First-principles data

With DFT-LDA, we obtain for delta-Ni2Al3 [P-3m1, trigonal] a near-Fermi-level density of states (DOS, window half-width ≈ 0.2 eV) of 0.259 states/eV per atom. Calculations on corundum-type titanium(III) oxide with r2SCAN+rVV10 (remark: doubtful) yield a near-Fermi-level density of states (DOS, window half-width ≈ 0.2 eV) of 0.366 states/eV per atom. Calculations on bcc copper with r2SCAN meta-GGA yield a near-Fermi-level density of states (DOS, window half-width ≈ 0.2 eV) of 0.293 states/eV per atom and a ⟨vF⟩ of 11.40 10⁵ m/s. Calculations on trigonal Ce2GdO3 [P-3m1, trigonal] with DFT (PBEsol) (remark: doubtful) yield a near-Fermi-level density of states (DOS, window half-width ≈ 0.2 eV) of 1.054 states/eV per atom and a spin polarization around the Fermi energy of -10.96 %. Calculations on Ru (ruthenium) with PBE+rVV10L yield a near-Fermi-level density of states (DOS, window half-width ≈ 0.2 eV) of 0.798 states/eV per atom and a ⟨vF⟩ of 6.754 10⁵ m/s. Calculations on cubic Mo (molybdenum) [Fm-3m, cubic] with r2SCAN meta-GGA yield a near-Fermi-level density of states (DOS, window half-width ≈ 0.2 eV) of 1.158 states/eV per atom and a ⟨vF⟩ of 5.611 10⁵ m/s. Measurements on TiC (Fm-3m) find a shear modulus of 188.51 GPa, a Young's modulus of 451 GPa (fcc), a C11 of 500 GPa (cubic, single crystal, 298 K) and a C12 of 113 GPa (cubic, single crystal, 298 K). Calculations on rock-salt titanium carbide with revPBE yield a near-Fermi-level density of states (DOS, window half-width ≈ 0.2 eV) of 0.150 states/eV per atom, a ⟨vF⟩ of 5.718 10⁵ m/s, a shear modulus (VRH average) of 176.5 GPa, a Hill Young's modulus EH of 425.6 GPa, a second-order elastic constant C11 of 489.9 GPa and a second-order elastic constant C12 of 116.4 GPa. Calculations on tetragonal Ba2BiTaO6 [P4/mmm, tetragonal] with WC yield a near-Fermi-level density of states (DOS, window half-width ≈ 0.2 eV) of 0.094 states/eV per atom. Calculations on hexagonal MgCu2VO4 [P-6m2, hexagonal] ((0001) plane strained biaxially by -0.5%) with DFT (PBE) (remark: doubtful) yield a near-Fermi-level density of states (DOS, window half-width ≈ 0.2 eV) of 0.199 states/eV per atom and a mean in-plane stress σ∥ (positive = tensile) of -1.093 GPa. With DFT (PBE), we obtain for monoclinic ordered Hf0.5Zr0.5N [C2/m, monoclinic] ((010) plane strained biaxially by +0.8%) a near-Fermi-level density of states (DOS, window half-width ≈ 0.2 eV) of 0.309 states/eV per atom. With DFT (PBE), we obtain for monoclinic SiSeI2 [C2/m, monoclinic] a near-Fermi-level density of states (DOS, window half-width ≈ 0.2 eV) of 0.429 states/eV per atom. Calculations on orthorhombic ZrNbTi2Si4 [Pmmm, orthorhombic] (external pressure of 2.5 GPa) with DFT (PBE) yield a near-Fermi-level density of states (DOS, window half-width ≈ 0.2 eV) of 0.565 states/eV per atom. Calculations on rhombohedral Hf2Zr2C3N [R-3m, rhombohedral] with DFT-LDA yield a near-Fermi-level density of states (DOS, window half-width ≈ 0.2 eV) of 0.154 states/eV per atom. With LAK, we obtain for cubic KCuCl3 (potassium copper trichloride) [Pm-3m, cubic] (constrained to the KCdCl3 lattice) a near-Fermi-level density of states (DOS, window half-width ≈ 0.2 eV) of 0.274 states/eV per atom, a spin polarization around the Fermi energy of -71.56 % and a largest single-site spin moment (m_max) of 0.574 μB. Calculations on NbCo2Ni [P4/mmm] with DFT (PBEsol) yield a near-Fermi-level density of states (DOS, window half-width ≈ 0.2 eV) of 0.669 states/eV per atom, a ⟨vF⟩ of 2.431 10⁵ m/s, a spin polarization around the Fermi energy of -52.31 % and a largest single-site spin moment (m_max) of 0.389 μB. With r2SCAN meta-GGA, we obtain for tetragonal FePd2PtNi4 [P4mm, tetragonal] (+2.25% uniaxial strain parallel to [001]) a near-Fermi-level density of states (DOS, window half-width ≈ 0.2 eV) of 0.973 states/eV per atom, a spin polarization around the Fermi energy of -68.21 %, a largest single-site spin moment (m_max) of 3.263 μB, a strain energy of 2.919 meV per atom and a σ_uniaxial (tensile > 0) of 3.272 GPa.